Computed values

harmonic transition-state theory on optB88-vdW//rev-vdW-DF2 run on reaction Pt(MeCp)* → Pt* + (MeCp)* on Pt(111) (remark: the same calculation in rev-vdW-DF2 missed its lab check on barriers) finished: log10(k1/s⁻¹), forward step, T = 200 °C = 4.2, log10(k1/s⁻¹), forward step, T = 300 °C = 5.4, log10(k1/s⁻¹), forward step, T = 400 °C = 6.2, log10 of the reverse rate constant in s⁻¹ at 300 °C, per site at unit coverages = 9.0
harmonic transition-state theory on RPBE//rev-vdW-DF2 run on N2H4* → 2 NH2* on N/Ti-terminated TiN(100) finished: log10(k1/s⁻¹), forward step, T = 200 °C = 10.0, log10(k1/s⁻¹), forward step, T = 300 °C = 10.6, log10(k1/s⁻¹), forward step, T = 400 °C = 11.0, log10 of the reverse rate constant in s⁻¹ at 300 °C, per site at unit coverages = -7.8, log10 of the reactive sticking coefficient at 300 °C = -4.7
harmonic transition-state theory on optB88-vdW//rev-vdW-DF2 run on the reaction Al(C2H5)2(acac)* → Al(C2H5)2* + acac* on Al/Sc-terminated Al3Sc(111), acac: acetylacetonate (remark: the same calculation in rev-vdW-DF2 missed its lab check on barriers; DFT didn't follow the whole path) finished: log10(k1/s⁻¹), forward step, T = 200 °C = 8.5, log10(k1/s⁻¹), forward step, T = 300 °C = 9.3, log10(k1/s⁻¹), forward step, T = 400 °C = 9.9, log10 of the reverse rate constant in s⁻¹ at 300 °C, per site at unit coverages = 6.6, log10 of the reactive sticking coefficient at 300 °C = 0.0
harmonic transition-state theory on RPBE//rev-vdW-DF2 run on reaction Al(N(CH3)2)(CH3)2* → Al(CH3)2* + N(CH3)2* on Mo(110) finished: log10(k1/s⁻¹), forward step, T = 200 °C = 8.2, log10(k1/s⁻¹), forward step, T = 300 °C = 9.0, log10(k1/s⁻¹), forward step, T = 400 °C = 9.5, log10 of the reverse rate constant in s⁻¹ at 300 °C, per site at unit coverages = 6.3, log10 of the reactive sticking coefficient at 300 °C = -2.8
harmonic transition-state theory on rev-vdW-DF2 run on the reaction SiHI2* → SiI2* + H* on Si-terminated ZrSi2(021) (axes c < a < b) (remark: this method missed its lab check on barriers) finished: log10(k1/s⁻¹), forward step, T = 200 °C = 8.4, log10(k1/s⁻¹), forward step, T = 300 °C = 9.2, log10(k1/s⁻¹), forward step, T = 400 °C = 9.7, log10 of the reverse rate constant in s⁻¹ at 300 °C, per site at unit coverages = 4.7
harmonic transition-state theory on rev-vdW-DF2 run on the reaction Mo((CH3)3CN)2(N(CH3)2)* → Mo((CH3)3CN)(N(CH3)2)* + (CH3)3CN* on Mo/N-terminated β-Mo2N(001) (remark: this method missed its lab check on barriers; the program warned about an electronic state; the barrier may be too low, as DFT didn't follow the whole path) finished: log10(k1/s⁻¹), forward step, T = 200 °C = 1.6, log10(k1/s⁻¹), forward step, T = 300 °C = 3.6, log10(k1/s⁻¹), forward step, T = 400 °C = 5.0, log10 of the reverse rate constant in s⁻¹ at 300 °C, per site at unit coverages = 1.7
harmonic transition-state theory on r²SCAN+rVV10//rev-vdW-DF2 run on the reaction SiH3F* → SiH2F* + H* on Si-terminated CoSi2(111) (remark: the same calculation in rev-vdW-DF2 missed its lab check on barriers) finished: log10(k1/s⁻¹), forward step, T = 200 °C = 8.9, log10(k1/s⁻¹), forward step, T = 300 °C = 9.3, log10(k1/s⁻¹), forward step, T = 400 °C = 9.7, log10 of the reverse rate constant in s⁻¹ at 300 °C, per site at unit coverages = -0.7, log10 of the reactive sticking coefficient at 300 °C = -3.4
harmonic transition-state theory on r²SCAN+rVV10//rev-vdW-DF2 run on TiCl4(ad) + Al(N(CH3)2)3(ad) → TiCl3(ad) + Al(N(CH3)2)3Cl(ad) on Al3Ti(110) (Al-terminated) (remark: the same calculation in rev-vdW-DF2 missed its lab check on barriers) finished: log10 k_fwd (s⁻¹ per site, unit coverages) at 200 °C = -1.5, log10 k_fwd (s⁻¹ per site, unit coverages) at 300 °C = 1.1, log10 k_fwd (s⁻¹ per site, unit coverages) at 400 °C = 3.0
harmonic transition-state theory on RPBE//rev-vdW-DF2 run on the reaction C2H6* → 2 CH3* on Si-terminated NiSi2(111) (remark: the reactant is unbound in this method, so this means little) finished: log10(k1/s⁻¹), forward step, T = 200 °C = -10.1, log10(k1/s⁻¹), forward step, T = 300 °C = -6.1, log10(k1/s⁻¹), forward step, T = 400 °C = -3.3
harmonic transition-state theory on optB88-vdW//rev-vdW-DF2 run on the reaction Ta(NH2)I4* + H* → Ta(NH2)I3* + HI* on N-terminated ε-TaN(10-11) (remark: the same calculation in rev-vdW-DF2 missed its lab check on barriers; close to its periodic image, so may depend on the cell's size; the barrier may be far too high, as the path may not begin at the reactant's lowest pose; no saddle, and the path may rise further) finished: log10 k_fwd (s⁻¹ per site, unit coverages) at 200 °C = -21.9, log10 k_fwd (s⁻¹ per site, unit coverages) at 300 °C = -15.7, log10 k_fwd (s⁻¹ per site, unit coverages) at 400 °C = -11.4, log10 of the reverse rate constant in s⁻¹ at 300 °C, per site at unit coverages = -5.5
harmonic transition-state theory on rev-vdW-DF2 run on the reaction Si(CH3)(OH)* → CH3* + SiOH* on Ru(0001) (remark: this method missed its lab check on barriers) finished: log10(k1/s⁻¹), forward step, T = 200 °C = 9.0, log10(k1/s⁻¹), forward step, T = 300 °C = 9.8, log10(k1/s⁻¹), forward step, T = 400 °C = 10.3, log10 of the reverse rate constant in s⁻¹ at 300 °C, per site at unit coverages = 5.8
harmonic transition-state theory on optB88-vdW//rev-vdW-DF2 run on the reaction SiCl2N(CH3)2* → N(CH3)2* + SiCl2* on Si-terminated tetragonal WSi2(112) (remark: the same calculation in rev-vdW-DF2 missed its lab check on barriers) finished: log10(k1/s⁻¹), forward step, T = 200 °C = 10.3, log10(k1/s⁻¹), forward step, T = 300 °C = 10.8, log10(k1/s⁻¹), forward step, T = 400 °C = 11.2, log10 of the reverse rate constant in s⁻¹ at 300 °C, per site at unit coverages = 9.8